Simulation summary

Si4O5N2 on (001) silicon, Si atom (bonded to 3 O at 1.59 to 1.84 Å and 1 N at 1.67 Å; 2.8 Å from the defect's centre; 2.2 Å into the amorphous Si4O5N2 from the interface) at an O vacancy (charge +1; spin moment 1 μB; 4.7 Å into the amorphous Si4O5N2 from the interface) in a stack by PBEsol ΔSCF on HSE06 geometries (remark: atoms' shifts narrowly missed their lab check; one small model of the interface; atoms move off their sites; a bond of the stack has broken; the frozen core made Si's shifts 12% too large in test molecules; includes this model's interface dipole) => initial-state part of the Si 2p shift (relative to the mean line inside the Si without the defect) 2.46 eV, final-state (screening) part of the Si 2p shift (relative to the mean line inside the Si without the defect) 1.65 eV
SiO2/strained-Si0.75Ge0.25(001) (in-plane lattice constant of Si), Si atom (bonded to 2 Si at 2.34 to 2.36 Å and 1 Ge at 2.49 Å; 2.1 Å from the defect's centre; 7.8 Å into the Si0.75Ge0.25 from the interface) at a Si vacancy (charge -1; spin moment 1 μB; 8.9 Å into the Si0.75Ge0.25 from the interface) in a stack by PBEsol ΔSCF on HSE06 geometries (remark: atoms' shifts narrowly missed their lab check; one small model of the interface; the alloy is an ordered stand-in; the frozen core made Si's shifts 12% too large in test molecules) => initial-state part of the Si 2p shift (relative to the mean line inside the Si0.75Ge0.25 without the defect) -0.27 eV, final-state (screening) part of the Si 2p shift (relative to the mean line inside the Si0.75Ge0.25 without the defect) -0.28 eV
SiO2 on Si(001) (model 3), Si atom (bonded to 1 H at 1.49 Å and 3 Si at 2.31 to 2.33 Å; bonded to the added H; 2.1 Å into the Si from the interface) at a Si vacancy with added H (charge 0; spin moment 1 μB; 3.0 Å into the Si from the interface) in a stack by PBEsol ΔSCF on HSE06 geometries (remark: atoms' shifts narrowly missed their lab check; one small model of the interface; atoms move off their sites; the frozen core made Si's shifts 12% too large in test molecules) => initial-state part of the Si 2p shift (relative to the same atom without the defect) -0.20 eV, final-state (screening) part of the Si 2p shift (relative to the same atom without the defect) 0.14 eV